Calculated properties

Task: estimate the r²SCAN on HSE06 geometries result for an Al_{Zr}-Ta_{Hf} pair in HfZrO4 (space group Pc) (polar orthorhombic phase, Hf and Zr in alternate (001) planes, charge +1, spin 1/2, about C1 symmetry, nucleus: Zr with 7 O at 2.04 to 2.30 Å, 3.67 Å from the atom with the most spin) (remark: hardly checked against measurements for such a metal; a lower, rearranged state exists; the isotropic part lacks core polarization; in a test radical the isotropic part was over 25% off the all-electron value).
Answer: axial ⁹¹Zr hyperfine coupling b (A∥ = a + 2b) 0.17 MHz

Task: estimate the rev-vdW-DF2 result for the band of the O-H stretch of OH bonded to two Zn (one mode per cell) at the reacting site before the step O-H* + WF6 → O-WF5* + HF on amorphous InGaZnO4 with 6.9 OH/nm² (lateral cell size 1.2 nm²) (remark: such values missed their lab check in r2SCAN+rVV10; one small patch, and a learned potential made the glass).
Answer: harmonic wavenumber 3507 cm-1

Task: estimate the r²SCAN ΔSCF on r²SCAN+rVV10 geometries result for an F atom (bonded to Ga of the surface) of reacted XeF2 (split into Xe (with no bond to the surface), F (on Ga) and F (on As)) on bare GaAs(110) surface (surface coverage 0.74 nm⁻²) (remark: its lab check passed, but had no case like this; other products may be lower).
Answer: core-level F 1s binding energy (from the vacuum level of the adsorbate-free surface, calibrated to one measured line) 688.18 eV

Q: What does RPBE//r²SCAN+rVV10 give for the reaction I(g) → I(surface) on clean InP(110) surface after uptake of 1.4 I atoms/nm² (lateral cell area of 1.47 nm²) (remark: r2SCAN+rVV10 missed its lab check on metals)?
A: The mean reaction energy (from zero up to this coverage) is -1.70 eV.

Q: What does PBEsol on HSE06 geometries give for a Pd_{Si} center in β-Si3N4 (charge -1, spin 3/2, about Cs symmetry, nucleus: Pd with 4 N at 1.95 to 2.03 Å, part of the defect and with the most spin) (remark: the ground state is unsure)?
A: The net spin on the atom (in its Voronoi cell) is 1.376 electrons.

Task: estimate the DD-PBE0 on HSE06 geometries result for a Mg_{C}-V_{C} pair in cubic diamond (C) (charge -2, spin 1, about D3d symmetry, nucleus: C with 4 C at 1.50 to 1.55 Å, 1.5 Å from the atom with the most spin, mean of 12 alike).
Answer: isotropic ¹³C hyperfine coupling a -3.26 MHz, axial ¹³C hyperfine coupling b (A∥ = a + 2b) 0.68 MHz and net spin on the atom (in its Voronoi cell) 0.005 electrons

Q: What does transition-state theory with Eckart tunneling on r²SCAN-D4//ωB97X-D3(BJ) give for the reaction of Al(C2H5)2Cl with HCl to form Al(C2H5)Cl2 and C2H6 in the gas phase (remark: the same calculation in ωB97M-V missed its lab check on rates)?
A: The log10 of the rate constant in cm³ molecule⁻¹ s⁻¹ (100 °C, high-pressure limit) is -11.3, the log10 of the rate constant in cm³ molecule⁻¹ s⁻¹ (200 °C, high-pressure limit) is -11.7, the log10 of the rate constant in cm³ molecule⁻¹ s⁻¹ (300 °C, high-pressure limit) is -11.9 and the log10 of the rate constant in cm³ molecule⁻¹ s⁻¹ (400 °C, high-pressure limit) is -12.1.

Task: estimate the PBE0-D4//rev-vdW-DF2 result for solid Hf2(C6H15NSi)2(NMe2)4 (C6H15NSi has SMILES CC(C)(C)[Si](C)(C)[N-2]) (molecular crystal, SG P21/c, 2 f.u./primitive cell) (remark: the same calculation in rev-vdW-DF2 missed its lab check on differences between like compounds; melting and decomposition are ignored; this method overstates metal-organics' vapor pressures, on average over tenfold).
Answer: log10 of the vapor pressure in Pa (25 °C) -1.0, log10 of the vapor pressure in Pa (125 °C) 4.3, log10 of the vapor pressure in Pa (175 °C) 6.1, log10 of the vapor pressure in Pa (225 °C) 7.5 and sublimation temperature at a vapor pressure of 1 Torr 349 K

Task: estimate the PBEsol result for one In adatom at the A step of Al(111), the step with a square microfacet (remark: the same calculation in r2SCAN+rVV10 missed its lab check on barriers).
Answer: hopping barrier on the upper terrace 0.019 eV, hopping barrier along the step's foot 0.201 eV, barrier for descending the step by a hop, from its upper edge 0.237 eV, Ehrlich-Schwoebel barrier by a hop (descent saddle less terrace saddle) 0.207 eV, barrier for descending the step by exchange, from its upper edge 0.173 eV and Ehrlich-Schwoebel barrier by exchange (descent saddle less terrace saddle) 0.143 eV

Task: estimate the r2SCAN result for an In atom (with a share of the trapped electrons; neighbours O at 2.09, 2.13, 2.17 and 2.32 Å; nearest metal Ga at 2.59 Å; 1.65 Å from the defect) at an O vacancy (charge 0; the missing O was bonded to 3 In and 1 Ga; nearest metals In at 1.7 Å, Ga at 2.1 Å, In at 2.3 Å, In at 2.4 Å and Ga at 3.0 Å) in indium gallium oxide (amorphous, 1 In per 2 Ga) (remark: such values missed their lab check, which had only other elements; a learned potential made the glass).
Answer: quadrupole coupling C_Q of ¹¹⁵In -242 MHz and field-gradient asymmetry η 0.42

Q: What does r²SCAN-D4//ωB97X-D3(BJ) give for the gas-phase addition Mo((CH3)3CN)2Cl2 + SiH4 → MoH(SiH3NC(CH3)3)((CH3)3CN)Cl2 (remark: not checked against measurements)?
A: The activation enthalpy at 298 K (from separated reactants, singlet path) is 67.6 kJ/mol.

Q: What does HSE06 on r²SCAN geometries give for N interstitial at the C core of the vacancy-type Frank partial in hexagonal SiC (space group P63mc) (4H, 1/4[0001] Burgers vector, ⟨11-20⟩ line, (0001) fault, lowest core configuration found, one defect per 12.3 Å of dislocation line) (remark: the same calculation in r2SCAN missed its lab check in Si; the clean core has a lower form, which was corrected for; the core shifts or is rebuilt, so it depends on the defects' spacing)?
A: The binding energy to the dislocation (positive if they attract, Fermi level at mid-gap, charge +1 at the core and 0 in the bulk) is 4.20 eV, the binding energy to the dislocation (positive if they attract, charge +1) is 4.85 eV, the binding energy to the dislocation (positive if they attract, charge 0) is 4.00 eV and the binding energy to the dislocation (positive if they attract, charge -1) is 3.93 eV.

Task: estimate the r²SCAN on r²SCAN+rVV10 geometries result for an O atom (in C6O5W; bonded to C, and to Ga of the surface; O-C 1.27 Å, O-surface Ga 2.03 Å) of reacted W(CO)6 (split into C6O5W (on Ga and N) and O (on Ga)) on bare GaN(10-10) (coverage 1.01 per nm²) (remark: other products may be lower).
Answer: Bader charge of O (ground state) -1.23 e, Bader charge of O (with the core hole, counting its charge) -0.75 e and adsorbate's gain of Bader electrons with the core hole (which overstates the charge transfer) 0.38

Task: estimate the harmonic transition-state theory on r²SCAN+rVV10//rev-vdW-DF2 result for the reaction Rh(acac)(cod)* → Rh(cod)* + acac* on Rh(111) precovered with 11.4 Al per nm² (1.57 nm² cell, acac: acetylacetonate, cod: 1,5-cyclooctadiene) (remark: the same calculation in rev-vdW-DF2 missed its lab check on clean surfaces' barriers; the layer has a lower arrangement that the search missed; the search may have missed a lower arrangement of the layer; the slab's lower magnetic state isn't used; may be too fast, as any rise to the separated fragments isn't counted).
Answer: log10 of the reaction probability per collision from the gas (300 °C) 0.0

Q: What does transition-state theory with Eckart tunneling on r²SCAN-D4//ωB97X-D3(BJ) give for the gas-phase ligand exchange via proton transfer SnCl4 + HN(CH3)2 → Sn(N(CH3)2)Cl3 + HCl (remark: the same calculation in ωB97M-V missed its lab check on rates)?
A: The log10 of the rate constant in cm³ molecule⁻¹ s⁻¹ (100 °C, high-pressure limit) is -18.6, the log10 of the rate constant in cm³ molecule⁻¹ s⁻¹ (200 °C, high-pressure limit) is -17.4, the log10 of the rate constant in cm³ molecule⁻¹ s⁻¹ (300 °C, high-pressure limit) is -16.8 and the log10 of the rate constant in cm³ molecule⁻¹ s⁻¹ (400 °C, high-pressure limit) is -16.4.

Q: What does PBEsol on r²SCAN geometries give for an added Bi atom in a-SiN:H (H content 20 at.%) (total cell charge 0, mean over cells of the lowest-energy site) (remark: not checked against measurements; the glass is a bond-switching model; this method may prefer other sites)?
A: The solution energy (against bulk Bi) is 2.15 eV and the solution energy (against a free Bi atom) is -0.75 eV.

Q: What does HSE06 ΔSCF on r²SCAN+rVV10 geometries give for a surface Zn atom (bonded to 3 O, and to O of the adsorbate; 1.4 Å below the adsorbate-free surface's top heavy atom) beside the adsorbed product of the step O-SnMe(NMe2)2* + H2O → O-SnMe(NMe2)(OH)* + HNMe2 (earlier: SnMe(NMe2)3 binds at O-H and loses NMe2 as HNMe2) on hydroxylated (0001) surface of wurtzite ZnO with 5.6 bridging OH groups per nm² (surface coverage 0.92 nm⁻²) (remark: its lab check passed, but had no case like this; the slab has an unscreened polarization field; the slab's own field lowers the top's lines by roughly 0.2 eV against the substrate's; the product may have lower forms)?
A: The core-level Zn 2p3/2 binding-energy shift (relative to the substrate's own line) is 0.13 eV.

Task: estimate the r2SCAN result for an O atom (bonded to 1 In, 1 Ga and 1 Zn; 2.72 Å from the defect) at interstitial H (charge -1; as a hydroxyl; nearest metals Ga at 2.5 Å, In at 2.7 Å, Ga at 2.9 Å, In at 2.9 Å and Ga at 3.1 Å) in amorphous In-Ga-Zn oxide (In:Ga:Zn = 2:3:1) (remark: not checked against measurements; a learned potential made the glass; metals trap two of the electrons, and in HSE06 such forms are almost never as stable as charge +1; without the cell's charged background, about 0.2 eV higher per unit of positive charge; with the core hole its sign may differ).
Answer: initial-state O 1s binding-energy shift (relative to its element's mean in the defect-free film) -0.18 eV and initial-state O 1s binding-energy shift (relative to the same atom without the defect) 0.01 eV

Task: estimate the r2SCAN result for an O atom (bonded to 2 Ga and 1 Zn; 2.92 Å from the defect) at an O vacancy (charge 0; the missing O was bonded to 1 In and 3 Ga; nearest metals Ga at 1.4 Å, In at 2.0 Å, Ga at 2.3 Å, Ga at 2.6 Å and Ga at 3.5 Å) in amorphous 1:2:1 indium-gallium-zinc oxide (remark: not checked against measurements; a learned potential made the glass; with the core hole its sign may differ).
Answer: initial-state O 1s binding-energy shift (relative to its element's mean in the defect-free film) 0.20 eV and initial-state O 1s binding-energy shift (relative to the same atom without the defect) -0.25 eV

Q: What does r2SCAN give for an O atom (bonded to 1 In and 3 Zn; 3.56 Å from the defect) at an O vacancy (charge +2; the missing O was bonded to 4 Zn; nearest metals Zn at 2.2 Å, Zn at 2.4 Å, Zn at 2.5 Å, Zn at 2.8 Å and Zn at 3.5 Å) in indium zinc oxide (amorphous, 1 In per 3 Zn) (remark: such values missed their lab check; a learned potential made the glass)?
A: The quadrupole coupling C_Q of ¹⁷O is -1.45 MHz and the field-gradient asymmetry η is 0.87.

Task: estimate the RPBE result for an ordered alloy formed by replacing 1 out of every 16 Ge atoms with Zn in Ge (space group Fd-3m) (Ge15Zn (F-43m), uncharged cell, pure shear stress on (111) along [11-2], other stresses zero).
Answer: true shear stress (at 1.4% shear strain) 0.35 GPa, true shear stress (at 3.5% shear strain) 0.85 GPa, true shear stress (at 7% shear strain) 1.67 GPa, true shear stress (at 10.5% shear strain) 2.47 GPa, true shear stress (at 14% shear strain) 3.12 GPa and true shear stress (at 17.5% shear strain) 3.68 GPa

Q: What does r²SCAN on r²SCAN+rVV10 geometries give for the adsorbed product of the step O-H* + GaMe3 → O-GaMe2* + CH4 on hydroxylated (111) surface of bixbyite-type In2O3 with a bridging OH coverage of 3.4 nm⁻² (surface coverage 0.56 nm⁻²) (remark: the product may have lower forms)?
A: The shift of the vacuum level by the adsorbate (relative to the adsorbate-free surface) is 0.41 eV.

Task: estimate the RPBE//rev-vdW-DF2 result for the reaction SiHF3* → SiF3* + H* on Ir(100) (remark: it probably has a faster way to split; no saddle was found on the path; a reactant or product has no intact minimum).
Answer: energy of the proposed path's top relative to the gas-phase reactant 0.10 eV

Task: estimate the G0W0@ωB97X-D3(BJ)//ωB97X-D3(BJ) result for gaseous InMe2(GeH3) (name: (germyl)dimethylindium) (remark: not checked against measurements).
Answer: binding energy of occupied level 8 (counted from the highest, with levels of like energy grouped) 24.1 eV